We ran HSEsol on BaCuP [P63/mmc] (remark: doubtful) and found that its computed minimum direct band gap is 0.815 eV.

When Pd₂AgZn [Fm-3m, cubic] (at 12 GPa) is calculated with MS2, the cell volume per atom is 13.9 A^3/atom.

When Zn₇SeS₅Te [Cm, monoclinic] is calculated with PET-OMAD-S (machine-learned potential), the formation energy is -0.72 eV per atom.

We ran HISS on barium antimonate [C2/m, monoclinic] and found that its elastic-constant Debye temperature T_D is 389.6 K.

When Ti₃TaNb₂W₃Al₃ [Imm2, orthorhombic] is calculated with HSE06 hybrid DFT, the transverse wave speed c_T in a polycrystalline solid is 2.824 km/s and the elastic-constant Debye temperature T_D is 371.5 K.

When Zr₂N [Pnnm, orthorhombic] is calculated with HISS, the cell volume per atom is 15.9 A^3/atom.

We ran HSE06 hybrid DFT on TaNi₂B₄ [Immm, orthorhombic] and found that its computed electronic band gap is 0.00 eV.

When LaIrGe [I4₁md, tetragonal] is calculated with DFT (PBEsol), the cell volume per atom is 22.1 A^3/atom.

When strontium orthogermanate [I4/mmm, tetragonal] is calculated with MACE-MPA-0 (machine-learned potential), the cell volume per atom is 13.4 A^3/atom.

When HfMo2C3 [P-3m1] is calculated with r2SCAN meta-GGA, the computed electronic band gap is 0.00 eV.

When Zn₂GaAl₃O₈ [R-3m, rhombohedral] (-1.2% biaxial strain parallel to (0001)) is calculated with r2SCAN meta-GGA, the lattice parameter along the a axis is 5.667 angstrom, the unit-cell parameter c is 14.31 angstrom, the D_calc is 5.124 g/cc, the avg. NN distance r_NN is 1.914 angstrom, the distance from zinc to the closest atom in its first coordination shell is 1.938 angstrom and the distance from Zn to its farthest first-shell neighbor is 1.956 angstrom.

When Pt5InP [P4/mmm] is calculated with SCAN, the average DOS within approximately ±0.2 eV of the Fermi level is 0.190 states/eV per atom.

When In₃Al₂GaP₆ [C2/m, monoclinic] is calculated with HSE06 hybrid DFT, the average DOS within approximately ±0.4 eV of the Fermi level is 0.368 states/eV per atom and the maximum phonon frequency at Γ (simulation cell) is 293.5 cm-1.

We ran r2SCAN meta-GGA on ZrSeTe [F-43m] (remark: without LO-TO splitting) and found that its highest-frequency Γ mode without LO–TO splitting is 235 cm-1.

When KScIn2I5Cl [P1] is calculated with DFT (PBEsol), the elastic-constant Debye temperature T_D is 83.51 K.

We ran B1WC on ZnHfO₃ [R3c, rhombohedral] and found that its computed electronic band gap is 5.20 eV.